Calculated properties

| Crystal | Symmetry | Case | Method | Remark | Result |
|---|---|---|---|---|---|
| Sn6STe5 | P-3m1 | (10-10) in-plane biaxial strain of -4.5%, no out-of-plane cell relaxation | HSE06 | - | energy relative to the unstrained cell 46.67 meV/atom; mean in-plane stress, positive in tension -6.152 GPa |
| In2Ga4AlP7 | Imm2 | +2% uniaxial strain along [100] | PBEsol | - | energy relative to the unstrained cell 3.055 meV/atom; uniaxial stress, positive in tension 2.249 GPa |
| GaSb | - | (110) biaxial strain, ε = -3% | PET-OMat-S+D3(BJ) (machine-learned potential) | - | energy relative to the unstrained cell 17.14 meV/atom; mean in-plane stress, positive in tension -3.180 GPa |
| TiCo2Pt | P4/mmm | (001) in-plane biaxial strain of -2.25%, no out-of-plane cell relaxation | SevenNet-l3i5 (machine-learned potential) | - | energy relative to the unstrained cell 20.38 meV/atom; mean in-plane stress, positive in tension -11.76 GPa |
| Ba2La4SO7 | R3m | (0001) biaxial strain, ε = +3% | r²SCAN | - | energy relative to the unstrained cell 17.43 meV/atom; mean in-plane stress, positive in tension 4.167 GPa |
| delafossite LaCuO2 | - | (0001) biaxial strain, ε = -2.4% | r2SCAN+D3(BJ)-ATM+SOC | - | energy relative to the unstrained cell 11.54 meV/atom; mean in-plane stress, positive in tension -4.378 GPa |
| TiN | - | shear strain of +3.6% between the [001] and [110] directions | PET-OMAD-S (machine-learned potential) | - | energy relative to the unstrained cell 4.906 meV/atom; shear stress 4.610 GPa |
| BaNb2O6 | C2/m | -2.4% uniaxial strain along [001], other dimensions held | optB88-vdW | - | energy relative to the unstrained cell 4.511 meV/atom; uniaxial stress, positive in tension -3.997 GPa |
| MgHg6Te7 | R3m | ε_[0001] = +0.8%, uniaxial | PBEsol | - | energy relative to the unstrained cell 0.343 meV/atom; uniaxial stress, positive in tension 0.405 GPa |
| orthorhombic ZnGeN2 | Pna2_1 | ε_[100] = +1%, uniaxial | r²SCAN | - | energy relative to the unstrained cell 0.973 meV/atom; uniaxial stress, positive in tension 2.754 GPa |
| Au3VSe4 | P-43m | (110) biaxial strain, ε = +1.5% | r²SCAN | - | energy relative to the unstrained cell 1.981 meV/atom; mean in-plane stress, positive in tension 0.776 GPa |
| thortveitite-type In2Si2O7 | - | ε_[001] = +1%, uniaxial | r²SCAN | - | energy relative to the unstrained cell 0.581 meV/atom; uniaxial stress, positive in tension 1.563 GPa |
| Cd2HgSeTe2 | Cm | +1.12% shear strain between [001] and [010] | Stillinger-Weber (force field) | - | energy relative to the unstrained cell 0.304 meV/atom; shear stress 0.275 GPa |
| NaLi2AcP2 | P-3m1 | (0001) biaxial strain, ε = -3% | LDA | - | energy relative to the unstrained cell 15.25 meV/atom; mean in-plane stress, positive in tension -4.337 GPa |
| open-framework Si (Si24) | Cmcm | +1.6% uniaxial strain along [010] | r²SCAN | - | energy relative to the unstrained cell 3.246 meV/atom; uniaxial stress, positive in tension 2.990 GPa |
| WSe3 | Pm-3m | (001) biaxial strain, ε = +2.4% | r2SCAN+SOC | doubtful | energy relative to the unstrained cell 16.75 meV/atom |
| NaYO2 | P6_3/mmc | ε_[11-20] = -2%, uniaxial | PBEsol | - | energy relative to the unstrained cell 3.653 meV/atom; uniaxial stress, positive in tension -4.252 GPa |
| β-Y2Si2O7 | - | (100) biaxial strain, ε = +0.75% | vdW-DF3-opt2 | - | energy relative to the unstrained cell 0.789 meV/atom; mean in-plane stress, positive in tension 1.382 GPa |
| WC-type ZrS | P-6m2 | +1% biaxial strain in the (10-10) plane | PET-OMAD-S (machine-learned potential) | - | energy relative to the unstrained cell 2.975 meV/atom; mean in-plane stress, positive in tension 2.780 GPa |
| Ga3BP4 | P-4m2 | (001) biaxial strain, ε = +1.5% | r²SCAN | - | energy relative to the unstrained cell 4.490 meV/atom; mean in-plane stress, positive in tension 2.611 GPa |
| ordered Mg0.5Zn0.5Se | R3m | (0001) biaxial strain, ε = +1.5% | optPBE-vdW | - | energy relative to the unstrained cell 3.233 meV/atom; mean in-plane stress, positive in tension 1.383 GPa |
| ordered AgAlS0.5Se1.5 | C2 | ε_[100] = +1.2%, uniaxial | r²SCAN | - | energy relative to the unstrained cell 0.460 meV/atom; uniaxial stress, positive in tension 0.535 GPa |
| AlSiCN | P3m1 | -3% biaxial strain in the (11-20) plane | PET-OMAD-S+D3(BJ) (machine-learned potential) | - | energy relative to the unstrained cell 26.58 meV/atom; mean in-plane stress, positive in tension -13.96 GPa |
| K2NaInI4 | P2/m | +0.75% uniaxial strain along [010] | r²SCAN | - | energy relative to the unstrained cell 0.094 meV/atom; uniaxial stress, positive in tension 0.095 GPa |
| alpha-SnS | Pnma | (001) biaxial strain, ε = -1.5% | MACE-MPA-0 (machine-learned potential) | - | energy relative to the unstrained cell 1.057 meV/atom; mean in-plane stress, positive in tension -0.453 GPa |
| rock-salt SnSe | Fm-3m | ε_[110] = +2.4%, uniaxial | HSE12s | - | energy relative to the unstrained cell 2.898 meV/atom; uniaxial stress, positive in tension 1.448 GPa |
| IrRhPt10 | C2/m | (001) in-plane biaxial strain of +4.5%, no out-of-plane cell relaxation | PET-MAD-S 1.6 (machine-learned potential) | - | energy relative to the unstrained cell 82.32 meV/atom; mean in-plane stress, positive in tension 17.64 GPa |
| BaAg2Br8 | I422 | +2% uniaxial strain along [110] | SOGGA | - | energy relative to the unstrained cell 0.877 meV/atom; uniaxial stress, positive in tension 0.477 GPa |
| LaSe2 | Immm | (010) biaxial strain, ε = +1.5% | PBEsol | - | energy relative to the unstrained cell 3.229 meV/atom; mean in-plane stress, positive in tension 1.192 GPa |
| Ba3Ti2O7 | Fmm2 | -2.25% uniaxial strain along [010], other dimensions held | r²SCAN | - | energy relative to the unstrained cell 5.135 meV/atom; uniaxial stress, positive in tension -5.330 GPa |
| Lu2OSeF2 | R-3m | (11-20) biaxial strain, ε = -1% | r²SCAN | - | energy relative to the unstrained cell 1.972 meV/atom; mean in-plane stress, positive in tension -2.196 GPa |
| Cu2GeS2Se | Imm2 | (001) biaxial strain, ε = -1% | r²SCAN | - | energy relative to the unstrained cell 1.152 meV/atom; mean in-plane stress, positive in tension -0.975 GPa |